Computed values

Compound	Space group	Case	Functional	Remark	Result
monoclinic Sb4S5	P21	external pressure of 2 GPa	r²SCAN+D3(BJ)	-	lowest optical phonon frequency at Γ (imaginary shown as negative) 30.01 cm⁻¹
orthorhombic LaInO3	-	-	DFT-PBEsol	-	lowest optical phonon frequency at Γ (imaginary shown as negative) 66.98 cm⁻¹; average ε∞ 4.949; static refractive index n(0) averaged over directions 2.225
V2Al	I4/mmm	-	rev-vdW-DF2	-	lowest optical phonon frequency at Γ (imaginary shown as negative) 267.0 cm⁻¹
orthorhombic Ni3S	Cmcm	biaxially strained by +4.5% in the (001) plane, cell otherwise fixed	DFT (r2SCAN)	-	lowest optical phonon frequency at Γ (imaginary shown as negative) 56.01 cm⁻¹
orthorhombic CuGeO3	-	+0.5% biaxial strain parallel to (001)	MACE-MPA-0+D3(BJ) (machine-learned potential)	not the ground state	lowest optical phonon frequency at Γ (imaginary shown as negative) 54.73 cm⁻¹
rhombohedral Zn2Sc3InO8	R-3m	lattice parameters set to Zn2Al3InO8 values	r²SCAN+D3(BJ)-ATM	-	lowest optical phonon frequency at Γ (imaginary shown as negative) -63.98 cm⁻¹; average ε∞ 4.156; static refractive index n(0) averaged over directions 2.039; Δn (ne − no) 0.026
tetragonal PdNi2Sn	P4/mmm	-	PET-OMat-S (machine-learned potential)	-	lowest optical phonon frequency at Γ (imaginary shown as negative) 114.9 cm⁻¹
tetragonal Ba4CdTe5	I4/mmm	-	DFT (r2SCAN)	-	lowest optical phonon frequency at Γ (imaginary shown as negative) -84.31 cm⁻¹
Ga3BP4	P-4m2	+1.5% biaxial strain in the (001) plane	hybrid DFT (HSE06)	-	lowest optical phonon frequency at Γ (imaginary shown as negative) 95.98 cm⁻¹
BaZnAsF	P4/nmm	-	DFT (r2SCAN)	-	lowest optical phonon frequency at Γ (imaginary shown as negative) 67.22 cm⁻¹; directionally averaged lattice thermal conductivity κL at 300 K 4.330 W m-1 K-1; lattice thermal conductivity perpendicular to the c axis at 300 K 4.680 W m-1 K-1; lattice thermal conductivity (κxx + κyy + κzz)/3 at 300 K with one isotope per element 4.357 W m-1 K-1
Sr2CaO3	P-3m1	-0.5% biaxial strain in the (0001) plane	DFT (r2SCAN)	-	lowest optical phonon frequency at Γ (imaginary shown as negative) 101.7 cm⁻¹; directionally averaged lattice thermal conductivity κL at 300 K 8.980 W m-1 K-1; lattice thermal conductivity perpendicular to the c axis at 300 K 9.083 W m-1 K-1; lattice thermal conductivity in the c direction at 300 K 8.774 W m-1 K-1; lattice thermal conductivity (κxx + κyy + κzz)/3 at 300 K with one isotope per element 9.019 W m-1 K-1
tetragonal LiGaS2	P-4m2	lattice parameters set to LiInS2 values	DFT-PBEsol	-	lowest optical phonon frequency at Γ (imaginary shown as negative) 125.2 cm⁻¹
tetragonal CsN3	P4/mmm	-	DFT-PBEsol	-	lowest optical phonon frequency at Γ (imaginary shown as negative) 92.22 cm⁻¹; average ε∞ 2.719; static refractive index n(0) averaged over directions 1.649; Δn (ne − no) 0.402
orthorhombic WTaNbMo3	Cmm2	-	PET-MAD-S 1.6 (machine-learned potential)	-	lowest optical phonon frequency at Γ (imaginary shown as negative) 57.82 cm⁻¹
rhombohedral KMg4As3	R-3m	lattice parameters set to KMg4Sb3 values	DFT-PBEsol	-	lowest optical phonon frequency at Γ (imaginary shown as negative) 51.49 cm⁻¹
trigonal Hf3PtSe8	P-3m1	-	r²SCAN+D3(BJ)	-	lowest optical phonon frequency at Γ (imaginary shown as negative) 15.25 cm⁻¹
cubic HfPtZn2	F-43m	-	DFT (LDA)	-	lowest optical phonon frequency at Γ (imaginary shown as negative) 114.5 cm⁻¹
wolframite-type MgWO4	P2/c	-	DFT-PBEsol	-	lowest optical phonon frequency at Γ (imaginary shown as negative) 97.08 cm⁻¹
tetragonal NbWMo2	P4/mmm	-	MACE-MPA-0 (machine-learned potential)	-	lowest optical phonon frequency at Γ (imaginary shown as negative) 145.0 cm⁻¹
SrCaAg2Ga2	P-3m1	-	HSE12s+SOC	-	lowest optical phonon frequency at Γ (imaginary shown as negative) 62.63 cm⁻¹
monoclinic WVSiGe3	Cm	-	DFT-PBEsol	-	lowest optical phonon frequency at Γ (imaginary shown as negative) 152.5 cm⁻¹; dimensionless electron–phonon coupling λel-ph 0.199; average distance an electron travels between collisions at 300 K 10.17 nm
tetragonal Mg2ZnSe2Te	I-4m2	lattice parameters set to Cd2ZnSe2Te values	DFT (r2SCAN)	-	lowest optical phonon frequency at Γ (imaginary shown as negative) 57.22 cm⁻¹
PtPd2Au	P4/mmm	-	hybrid DFT (HSE06)	-	lowest optical phonon frequency at Γ (imaginary shown as negative) 112.4 cm⁻¹
trigonal CsLiGeF6	P312	-	PET-MAD-S 1.6 (machine-learned potential)	-	lowest optical phonon frequency at Γ (imaginary shown as negative) 53.12 cm⁻¹
cubic LiTaIrAl	F-43m	-	PET-OMat-S (machine-learned potential)	-	lowest optical phonon frequency at Γ (imaginary shown as negative) 170.3 cm⁻¹
Sr2CaAu3Si6	C2/m	-	hybrid DFT (HSE06)	-	lowest optical phonon frequency at Γ (imaginary shown as negative) 53.03 cm⁻¹
tetragonal Sc2Ti2BiSb	I4mm	-	DFT-PBEsol	-	lowest optical phonon frequency at Γ (imaginary shown as negative) 81.88 cm⁻¹
Sn3Ge5	P-4m2	-	PET-MAD-S 1.6 (machine-learned potential)	-	lowest optical phonon frequency at Γ (imaginary shown as negative) 48.94 cm⁻¹
Cs2AgCl7	I4/mmm	-	DFT (LDA)	-	lowest optical phonon frequency at Γ (imaginary shown as negative) 43.98 cm⁻¹
orthorhombic ThTeF2	Pmmn	-0.8% uniaxial strain parallel to [001]	DFT (r2SCAN)	-	lowest optical phonon frequency at Γ (imaginary shown as negative) 65.50 cm⁻¹
monoclinic CsRbK2Au2Sb2	Pm	-	DFT (r2SCAN)	-	lowest optical phonon frequency at Γ (imaginary shown as negative) 32.49 cm⁻¹; average ε∞ 6.572; static refractive index n(0) averaged over directions 2.564
hexagonal MgSn5	P-62m	+0.75% uniaxial strain parallel to [0001]	DFT (r2SCAN)	-	lowest optical phonon frequency at Γ (imaginary shown as negative) 10.47 cm⁻¹